Computed values

HSE06@PBE gives the (11-20) surface plane of CsSbF6 (space group No. 148) (8.2 Å thick film) an electron affinity χ of 3.8 eV.
HSE06@PBE gives the (100) surface of Al5PAs4 (space group I-4) (8.9 Å film) an electron affinity χ of 4.5 eV.
DFT-PBEsol predicts that the (0001) surface plane of A-type Lu2O3 (space group No. 164) (17.3 Å thick film) has an electron affinity χ of 2.9 eV. Experiment gives Lu2O3 (Ia-3) an electron affinity of 2 eV.
DFT (r2SCAN) gives the (110) surface plane of zincblende AlAs (space group No. 216) (14.1 Å thick film) an electron affinity χ of 4.5 eV. In the lab, AlAs (zincblende, F-43m) shows an electron affinity of 3.5 eV (298 K).